{"compound": "Zr2CN", "space_group": "R-3m, #166", "method": "optB88-vdW", "density of electronic states g(E) within roughly 0.4 eV on either side of the Fermi level [states/eV per atom]": 0.254}
{"compound": "zinc-blende Sn0.5Ge0.5", "method": "DFT-PBEsol", "density of electronic states g(E) within roughly 0.4 eV on either side of the Fermi level [states/eV per atom]": 0.067, "G_H [GPa]": 30.96, "VRH Young's modulus [GPa]": 77.60, "C11 [GPa]": 81.96, "C12 [GPa]": 37.61, "C44 [GPa]": 38.72}